Simulation summary

The recoil ejection of HfF5 from the surface of fluorinated monoclinic HfO2(-111), with 18.3 F per nm² (kick along the outward normal to the group HfF5 as a whole with ligands that it shared with its neighbours, which has 3 Hf-O and 7 F-Hf bonds to the surface and whose Hf lies 1.78 Å below the highest atom, 1.31 nm² cell at 0 K, one trajectory after a recoil of 11.4 eV, the departing fragment being the kicked atoms with any ligands that hung on them, less any that have broken away) was studied in r2SCAN molecular dynamics (remark: may be off, as the trajectory didn't conserve energy well), where its spin moment integrated in the departing fragment's atomic spheres at 312.92 fs equals 0.00 μB, its spin moment integrated in the departing fragment's atomic spheres at 399.1 fs equals 0.00 μB, its spin moment integrated in the departing fragment's atomic spheres at 477.1 fs equals 0.00 μB and its spin moment integrated in the departing fragment's atomic spheres at 558.1 fs equals 0.00 μB.